DFT results

| Crystal | Space group | Case | Theory | Remark | Result |
|---|---|---|---|---|---|
| BaSrRu2O6 | Imm2 | - | r²SCAN | doubtful: it includes the strain energy of another functional's geometry | formation energy -2.03 eV/atom |
| SnAl2CaO6 | R32 | at 5 GPa | CHGNet 0.3.0+D3(BJ) (machine-learned potential) | - | V/N 9.8 A^3/atom |